RPBE on rescaled PBEsol geometries run on Ni (100) surface (#225), unreconstructed (remark: not checked against measurements) finished: work function = 4.7 eV; vs experiment: work function 4.9 eV ((100) face)